Computed values

Task: estimate the r2SCAN+rVV10 result for Lu(0001)/Ti3Al(10-10).
Answer: separation work 3.03 J m-2, d_min (film–substrate) 2.76 Å and work function difference (film minus the substrate) -0.62 eV

Task: estimate the r2SCAN+rVV10 result for Fm-3m BaSe(100) on R-3m KPrTe2(10-14).
Answer: separation work 0.80 J m-2, d_min (film–substrate) 3.09 Å and dipole-induced potential shift at the interface -0.99 eV

Q: What does r2SCAN+rVV10 give for F-43m CdSe(110) on Pnma GeS(100)?
A: The separation work is 0.28 J m-2, the d_min (film–substrate) is 3.24 Å and the dipole-induced potential shift at the interface is 0.16 eV.

Q: What does r2SCAN+rVV10 give for the Mo(110)–N-terminated TaN(11−21) (ε-TaN structure) interface?
A: The ideal work of separation (W_sep) is 3.82 J m-2, the Wad (capped at 2γ_metal) is 3.82 J m-2, the wetting angle is 82 ° and the interfacial distance is 1.07 Å.

Q: What does r2SCAN+rVV10 give for In2O3(110)/ScAlO3(100)?
A: The separation work is 1.89 J m-2, the d_min (film–substrate) is 2.06 Å and the dipole-induced potential shift at the interface is -0.43 eV.

Task: estimate the r2SCAN+rVV10 result for the RuAl(110)–YB-terminated YB2(11−21) (aluminium diboride structure) interface.
Answer: ideal work of separation (W_sep) 3.90 J m-2, Wad (capped at 2γ_metal) 3.90 J m-2, wetting angle 64 ° and interfacial distance 1.59 Å

Q: What does r2SCAN+rVV10 give for Ni3Sn4(20-1)/LuTaO4(010) (remark: this method failed a lab check: work of separation)?
A: The separation work is 0.41 J m-2.

Q: What does r2SCAN+rVV10 give for the Rh(111)–O-terminated PdCoO2(0001) (delafossite structure) interface?
A: The ideal work of separation (W_sep) is 3.22 J m-2, the Wad (capped at 2γ_metal) is 3.22 J m-2, the wetting angle is 78 ° and the interfacial distance is 1.98 Å.

Q: What does r2SCAN+rVV10 give for the Ga(010)–La-terminated La2SiO5(010) (X1 oxyorthosilicate structure) interface (remark: this method failed a lab check: a work of adhesion's change between two substrates)?
A: The ideal work of separation (W_sep) is 1.00 J m-2, the Wad (capped at 2γ_metal) is 1.00 J m-2 and the wetting angle is 104 °.

Task: estimate the r2SCAN+rVV10 result for AgLaOS(001)/orthorhombic SrZrO3(010).
Answer: separation work 1.40 J m-2, d_min (film–substrate) 2.31 Å and dipole-induced potential shift at the interface -0.22 eV

Task: estimate the r2SCAN+rVV10 result for Cr2AlC(0001)/Ca2Ge(011) (remark: this method failed a lab check: work of separation).
Answer: separation work 2.25 J m-2

Task: estimate the r2SCAN+rVV10 result for the Nb(110)–HfO2(001) (baddeleyite structure) interface (remark: this method failed a lab check: a work of adhesion's change between two substrates).
Answer: ideal work of separation (W_sep) 2.32 J m-2, Wad (capped at 2γ_metal) 2.32 J m-2 and wetting angle 94 °